First-principles data

r2SCAN molecular dynamics gives one impact of a neutral 25 eV Ne atom on F-modified Si(100) (13.5 F nm⁻² added to the bare p(2×2) buckled-dimer reconstruction) (0° off-normal, 0 K slab, initial line of flight 0.72 Å from F (1.0 Å above z = 0) and 1.81 Å from Si (0.2 Å below), depth z positive into the slab from the outermost host atom) (remark: one trajectory, not a mean) a distance from the projectile to its nearest atom (at 27.4 fs) of 1.90 Å, a distance from the projectile to its nearest atom (at 34.4 fs) of 1.72 Å, a distance from the projectile to its nearest atom (at 51.6 fs) of 2.27 Å, a distance from the projectile to its nearest atom (at 80.6 fs) of 1.75 Å, a distance from the projectile to its nearest atom (at 121.5 fs) of 2.33 Å and a distance from the projectile to its nearest atom (at 148.1 fs) of 3.04 Å.